Computed values

- CuCo₂Ge₂ (P2/c), Co-site Al (AlCo) (11-fold site), 1 out of 12: r²SCAN average DOS within approximately ±0.4 eV of the Fermi level 0.455 states/eV per atom, degree of spin polarisation around E_F -5.14 %, net spin magnetisation per cell 4.144 μ_B, highest spin magnetic moment among all atomic sites 0.881 μ_B
- CoNi₂AgAl₄ (P4/mmm), neutral Ni-on-Ag antisite defect (NiAg), simulation box of 32 atoms: HSE average DOS within approximately ±0.4 eV of the Fermi level 0.219 states/eV per atom, degree of spin polarisation around E_F -13.13 %, highest spin magnetic moment among all atomic sites 1.483 μ_B
- Ba₂Nb₅O₉ (P4/mmm): BEEF-vdW average DOS within approximately ±0.4 eV of the Fermi level 0.197 states/eV per atom
- Ru₃PtNi₃Ge₄ (P3m1), neutral Pt-on-Ni antisite defect (PtNi) (site 2 of 3), simulation box of 33 atoms: LDA average DOS within approximately ±0.4 eV of the Fermi level 0.723 states/eV per atom
- Zr₂Ru₃In (P4/mmm), neutral Zr-site vacancy (VZr), simulation box of 24 atoms: optB88-vdW average DOS within approximately ±0.4 eV of the Fermi level 0.705 states/eV per atom
- ZrTiPd₂Cu₂Al₂ (P4̄m2), neutral Cu-on-Pd antisite defect (CuPd), simulation box of 32 atoms: HSE03 average DOS within approximately ±0.4 eV of the Fermi level 0.321 states/eV per atom
- MgNbGa₂ (P4/mmm), neutral Nb-site vacancy (VNb), simulation box of 32 atoms: optPBE-vdW average DOS within approximately ±0.4 eV of the Fermi level 0.406 states/eV per atom
- PdCuZnAl (P4mm), Zn-site Li (LiZn), 1 out of 8: r2SCAN+SOC average DOS within approximately ±0.4 eV of the Fermi level 0.265 states/eV per atom
- La₂Pd₃NiGa₂ (P3m1), neutral Ni-on-Ga antisite defect (NiGa) (next to 3 Ni and 3 Pd), simulation box of 32 atoms: r²SCAN average DOS within approximately ±0.4 eV of the Fermi level 0.557 states/eV per atom
- TaMoN (P4/nmm), B substituting for N, 1 in 8: r²SCAN average DOS within approximately ±0.4 eV of the Fermi level 0.270 states/eV per atom
- Ba4SrAu5 (P4/mmm), Cd substituting for Au (site 1 of 3), 20% Cd: LDA average DOS within approximately ±0.4 eV of the Fermi level 0.762 states/eV per atom
- ScMnNi₃Cu₃ (R3): SCAN+rVV10 average DOS within approximately ±0.4 eV of the Fermi level 0.543 states/eV per atom, degree of spin polarisation around E_F -8.12 %, highest spin magnetic moment among all atomic sites 3.955 μ_B
- Ru₆RhAl₇ (P4/mmm), Ru-site Mn (MnRu) (site 3 of 3), with 8.33% manganese: GGA-PBEsol average DOS within approximately ±0.4 eV of the Fermi level 0.657 states/eV per atom, degree of spin polarisation around E_F -9.54 %, net spin magnetisation per cell 3.028 μ_B, highest spin magnetic moment among all atomic sites 2.750 μ_B
- NiCuSn₂ (Pmma), neutral Cu-site vacancy (VCu), simulation box of 32 atoms: rev-vdW-DF2 average DOS within approximately ±0.4 eV of the Fermi level 0.484 states/eV per atom
- Mo₂P₃As (Cm), neutral As-site vacancy (VAs), simulation box of 36 atoms: r2SCAN+D3(BJ) average DOS within approximately ±0.4 eV of the Fermi level 0.299 states/eV per atom
- L12 CoPt₃: WC average DOS within approximately ±0.4 eV of the Fermi level 1.315 states/eV per atom, degree of spin polarisation around E_F -43.59 %, highest spin magnetic moment among all atomic sites 1.895 μ_B [expt.: ordered moment 1.64 μB (Cu3Au type, for Co, atomically ordered)]
- Pd₈Zn₂As (Immm), neutral Pd-site vacancy (VPd) (next to 8 Pd and 4 Zn), simulation box of 33 atoms: HSE average DOS within approximately ±0.4 eV of the Fermi level 0.265 states/eV per atom
- Ca₂Pd₄CuAs₃ (P4̄m2): HSE average DOS within approximately ±0.4 eV of the Fermi level 0.374 states/eV per atom
- Ir2Si (Fm-3m), Pb substituting for Si, 1 in 8: r²SCAN average DOS within approximately ±0.4 eV of the Fermi level 0.798 states/eV per atom
- Nb₅Pd₂ (I4/mmm), neutral H at an interstitial site (Hᵢ), simulation box of 35 atoms: HSE average DOS within approximately ±0.4 eV of the Fermi level 0.672 states/eV per atom
- Ni8Cu3 (C2/m): GGA-PBEsol average DOS within approximately ±0.4 eV of the Fermi level 1.412 states/eV per atom, degree of spin polarisation around E_F -49.00 %, G_VRH 89.57 GPa, Young's modulus (Voigt–Reuss–Hill average) 235.6 GPa, highest spin magnetic moment among all atomic sites 0.608 μ_B, Hill-averaged Poisson ratio 0.315
- RuPt₂CuAl₂ (P4̄m2), neutral Cu self-interstitial (Cuᵢ), simulation box of 24 atoms: HSE average DOS within approximately ±0.4 eV of the Fermi level 0.414 states/eV per atom
- CuAu-I-type PtMn: HSE (remark: doubtful: the run may have ended in a false, metastable or unconverged electronic or spin state) average DOS within approximately ±0.4 eV of the Fermi level 0.248 states/eV per atom, highest spin magnetic moment among all atomic sites 4.404 μ_B [expt.: ordered moment 4.3 μB (tetragonal, for Mn, 290 K)]
- FeB-type TiSi: TM average DOS within approximately ±0.4 eV of the Fermi level 0.397 states/eV per atom
- MgAgZn₂ (I4̄m2): HSE12 average DOS within approximately ±0.4 eV of the Fermi level 0.194 states/eV per atom
- Ni₂B (I4/mcm): HSE average DOS within approximately ±0.4 eV of the Fermi level 0.382 states/eV per atom
- Nb₄InTe₄Se₄ (F4̄3m): r²SCAN average DOS within approximately ±0.4 eV of the Fermi level 0.622 states/eV per atom
- In₂GaSbP₂ (C2/m): GGA-PBEsol average DOS within approximately ±0.4 eV of the Fermi level 0.410 states/eV per atom, mixing energy relative to In₂GaSb₃ and In₂GaP₃ in the C2/m structure 8.283 meV per atom
- Ir₇Zn (Fm3̄m): r2SCAN+SOC (remark: doubtful) average DOS within approximately ±0.4 eV of the Fermi level 0.804 states/eV per atom
- TiCu7Al5 (C2), neutral Cu vacancy (site 3 of 3), 26-atom cell: GGA-PBEsol average DOS within approximately ±0.4 eV of the Fermi level 0.407 states/eV per atom
- RuPtO₄ (I4₁md): r2SCAN+D3(BJ) average DOS within approximately ±0.4 eV of the Fermi level 0.424 states/eV per atom
- L12 Ni₃Fe, Ni-site Ge (GeNi), 1 out of 24: r2SCAN+rVV10 average DOS within approximately ±0.4 eV of the Fermi level 0.669 states/eV per atom, degree of spin polarisation around E_F -57.23 %, highest spin magnetic moment among all atomic sites 3.202 μ_B